First-principles data

a collision-limit estimate on ωB97M-V//PBE0-D3(BJ) run on the gas-phase reaction GaCl2(Me-amd) → GaCl2 + Me-amd, Me-amd: N,N'-dimethylacetamidinato (remark: not checked against measurements) finished: upper-limit estimate of log10(k∞ / s⁻¹) at T = 200 °C = -24.1, upper-limit estimate of log10(k∞ / s⁻¹) at T = 300 °C = -16.3, upper-limit estimate of log10(k∞ / s⁻¹) at T = 400 °C = -10.9
HSE06 run on V_Ga near the interface of SiO₂ on polar GaN surfaces, depth 3.9 Å in GaN, interface 2 = N-polar (0001̄) GaN meeting SiO₂, 4 N nearest neighbours (remark: one site in one model; this method missed its lab check) finished: A_iso(14N) of the atom with the highest spin population, q = 0 = 11.7 MHz
harmonic transition-state theory on r²SCAN+rVV10//rev-vdW-DF2 run on scission of SiH₃CH₃* into CH₃* and SiH₃* on Si-terminated WSi₂ (112) in its tetragonal form, precovered with 14.5 silicon atoms per nm², 1.24 nm² surface supercell (remark: the same calculation in rev-vdW-DF2 missed its lab check on clean surfaces' barriers; the surface itself rearranges; the layer rearranges into a lower form than its reference; the search may have missed a lower arrangement of the layer) finished: base-10 logarithm of the reactive sticking coefficient at 300 °C = -14.3
HISS run on diamond (carbon), substitutional palladium impurity (PdC), total spin moment of 0 μB in the +2 charge state and 1 μB in the +1 charge state finished: ΔQ in the one-dimensional configuration coordinate diagram (+2/+1) = 1.42 amu^½ Å, ΔR_max between charge states +2 and +1 = 0.13 Å
rev-vdW-DF2 run on AlCl₃ adsorbed on the Al-terminated Al₃Ta(110) surface pre-covered by 5.7 I nm⁻², 1.4 nm² surface supercell (remark: this method missed its lab check on clean surfaces; it binds differently on the clean surface) finished: change in adsorption energy relative to the clean surface (positive = weaker binding) = 1.20 eV
PBEsol with a finer k-mesh on r²SCAN+rVV10 geometries run on a shorted capacitor of wurtzite ZnO (0001) between Ta-ended TaC(111) electrodes, 8 cation planes thick, rock-salt TaC strained to fit the film, single domain (remark: the same calculation in r2SCAN+rVV10 missed its lab check; an interface reacted; sensitive to the k-mesh; carriers spilled into the film in r2SCAN+rVV10, so barriers and fields reflect a pinned band edge, not the interface; includes any change in the interface's bonding) finished: Φn(P away from electrode) − Φn(P toward electrode) = -0.94 eV
r²SCAN on r²SCAN+rVV10 geometries run on 2H-stacked MoSe₂ (P63/mmc) in which iron substitutes for 4.17% of the molybdenum atoms (impurity density 6.7×10²⁰ cm⁻³), 3D bulk layered phase, charge-neutral ordered dopants, undoped r2SCAN+rVV10 cell, mm2 dopant site, no spin-orbit (remark: not checked against measurements; another form is close in energy, and other methods may prefer it) finished: calculated average energy above Ev of the dopant-induced gap band in the minority-spin channel = 0.79 eV, calculated bottom of the dopant-induced minority-spin band in the bandgap, referenced to the top of the valence band = 0.63 eV, calculated minority-spin in-gap impurity band maximum above the valence band edge = 0.87 eV, fractional occupancy of the in-gap impurity band in the minority-spin channel = 0.0 %, Fe contribution to the minority-spin impurity band in the band gap = 42 %, percentage of the dopant-induced minority-spin band in the gap residing on the atoms next to iron = 6 %
PBEsol on HSE06 geometries run on ordered Hf₀.₅Zr₀.₅O₂ (Pc), pair made of carbon replacing oxygen and carbon replacing oxygen (CO–CO), polar orthorhombic phase, Hf and Zr in alternate (001) planes, charge +1, spin 1/2, on the O site with 2 Hf and 2 Zr at a mean 2.19 Å and the O site with 2 Hf and 2 Zr at a mean 2.19 Å, about C1 symmetry, nucleus: Hf with 7 O at 2.05 to 2.26 Å, 4.72 Å from the atom with the most spin (remark: this charge is never the stable one) finished: atomic spin population (Voronoi partitioning) = 0.005 electrons